Simulation summary

compound & symmetry & case & method & remark & result \\
\hline
BaO6SrZr2 & P4/mmm & ε_[100] = +1.6%, uniaxial & LAK & doubtful & directional harmonic mean hole mass ⟨1/mh*⟩⁻¹ 1.262 m0 \\
AsTeTh & P4/nmm & - & PBEsol & - & C33 120.6 GPa; C44 44.24 GPa; ν_VRH 0.297; polycrystalline longitudinal sound velocity 3.874 km/s; aggregate shear-wave velocity VS 2.082 km/s; θD from the mean sound velocity 232.2 K \\